Calculated properties

gas-phase dissociative ionization e⁻ + IrCp(CO)(NMe3) → IrCp(NMe3)⁺ (rearranged) + CO + 2 e⁻ / r2SCAN-D4//ωB97X-D3(BJ) (remark: not checked against measurements) / thermochemical threshold at 0 K: 8.42 eV
free-standing (110) film of 3 cation layers cut from zinc blende (F-43m) ZnO, Miller indices referred to a 4.5 × 4.5 × 4.5 Å cell, clean surface / r2SCAN+rVV10 (remark: not checked against measurements) / mean cation–O bond length for 3-coordinate O at the surface: 1.90 angstrom / average Bader charge on surface O atoms bonded to 3 cations: -1.21 e